[DFT-r2SCAN] Li₃Er₂ScSe₆ (#12): heat of formation = -1.91 eV per atom
[r2SCAN+U] MgTi₂O₄ (#1): largest local spin moment inside an integration sphere = 0.68 μB
[DFT-r2SCAN] La2Ni5Si3 (Ibam): average Bader volume per La atom = 19.7 Å^3, average Bader volume per Ni atom = 14.8 Å^3, average Bader volume per Si atom = 15.4 Å^3
[DFT-r2SCAN] Ca2Au9Sn (R-3m): principal EFG component Vzz at the Ca site = 0.35 ×10²¹ V/m², η of the EFG at Ca = 0.00, modulus of the calcium nuclear quadrupole coupling e²Qq/h = 0.341 MHz, maximum calcium nuclear quadrupole resonance (NQR) frequency = 0.073 MHz, principal EFG component Vzz at the Sn site = -11.1 ×10²¹ V/m², η of the EFG at Sn = 0.00